formula, symmetry, case, theory, remark, result
CaPbTi2O6, P4/mmm, -, r²SCAN, doubtful, orientationally averaged effective hole mass (harmonic average) 1.410 m_0
BaZrIn6, P4/mmm, +1% uniaxial strain along [001], revPBE, -, volume 28.0 Å3/atom
Be3HgS2Te2, R3m, -, vdW-DF-cx, -, volume 21.2 Å3/atom
SnGeSi4, P3m1, +1.5% uniaxial strain along [1-100], GGA-PBE, without LO-TO splitting, ω_max(Γ) 454 1/cm